r2SCAN+U gives YCrWO6 (Pna21) a Cr-projected spin moment magnitude from a calculation with spin-orbit coupling of 2.38 Bohr magnetons. r2SCAN predicts that CrPd12Sb3 (P4/mmm) has a Cr-projected spin moment magnitude from a calculation with spin-orbit coupling of 3.59 Bohr magnetons. r2SCAN predicts that Ti2Co2Ir2ZnIn (P-4m2) has a Co-projected spin moment magnitude from a calculation with spin-orbit coupling of 1.42 Bohr magnetons. r2SCAN+U gives BiMoF6 (R-3) a Mo-projected spin moment magnitude from a calculation with spin-orbit coupling of 1.76 Bohr magnetons and a total spin magnetic moment with spin-orbit coupling of 2.99 μB per formula unit. r2SCAN gives CoPaNpS4 (P-1) a Co-projected spin moment magnitude from a calculation with spin-orbit coupling of 1.71 Bohr magnetons, a Pa-projected spin moment magnitude from a calculation with spin-orbit coupling of 0.42 Bohr magnetons and a Np-projected spin moment magnitude from a calculation with spin-orbit coupling of 3.40 Bohr magnetons. r2SCAN+U gives Sr2PuRuO6 (P21/c) a Pu-projected spin moment magnitude from a calculation with spin-orbit coupling of 3.31 Bohr magnetons, a Ru-projected spin moment magnitude from a calculation with spin-orbit coupling of 1.11 Bohr magnetons and a total spin magnetic moment with spin-orbit coupling of 1.86 μB per formula unit. r2SCAN predicts that Hf2FeIn (P4/mmm) has a Hf-projected spin moment magnitude from a calculation with spin-orbit coupling of 0.25 Bohr magnetons, a Fe-projected spin moment magnitude from a calculation with spin-orbit coupling of 1.88 Bohr magnetons and a total spin magnetic moment with spin-orbit coupling of 0.97 μB per formula unit. r2SCAN+U predicts that Ca2CoWO6 (P21/c) has a Co-projected spin moment magnitude from a calculation with spin-orbit coupling of 2.61 Bohr magnetons. r2SCAN gives TiNb4Sn (Cmmm) a Ti-projected spin moment magnitude from a calculation with spin-orbit coupling of 0.62 Bohr magnetons. r2SCAN predicts that Sc8NiAu2 (C2/m) has a Ni-projected spin moment magnitude from a calculation with spin-orbit coupling of 0.53 Bohr magnetons and a total spin magnetic moment with spin-orbit coupling of 2.02 μB per formula unit. r2SCAN gives YbSb2O4Cl (P4/mmm) an Yb-projected spin moment magnitude from a calculation with spin-orbit coupling of 0.84 Bohr magnetons. r2SCAN+rVV10 gives V5Te8 (C2/m) a V-projected spin moment magnitude from a calculation with spin-orbit coupling of 1.95 Bohr magnetons, a Te-projected spin moment magnitude from a calculation with spin-orbit coupling of 0.16 Bohr magnetons and a total spin magnetic moment with spin-orbit coupling of 9.39 μB per formula unit. r2SCAN predicts that K2Mn2US6 (C2/m) has a Mn-projected spin moment magnitude from a calculation with spin-orbit coupling of 4.03 Bohr magnetons, a U-projected spin moment magnitude from a calculation with spin-orbit coupling of 1.29 Bohr magnetons and a total spin magnetic moment with spin-orbit coupling of 9.93 μB per formula unit. r2SCAN+U+rVV10 predicts that V3SIBr6 (Cm) has a V-projected spin moment magnitude from a calculation with spin-orbit coupling of 1.82 Bohr magnetons and a total spin magnetic moment with spin-orbit coupling of 6.00 μB per formula unit. r2SCAN+rVV10 predicts that CsCuAmSe3 (Cmcm) has a Cu-projected spin moment magnitude from a calculation with spin-orbit coupling of 0.21 Bohr magnetons, an Am-projected spin moment magnitude from a calculation with spin-orbit coupling of 5.51 Bohr magnetons and a Se-projected spin moment magnitude from a calculation with spin-orbit coupling of 0.16 Bohr magnetons. r2SCAN+rVV10 predicts that RbPuGe2Cl8 (P-1) has a Pu-projected spin moment magnitude from a calculation with spin-orbit coupling of 4.52 Bohr magnetons and a total spin magnetic moment with spin-orbit coupling of 4.85 μB per formula unit.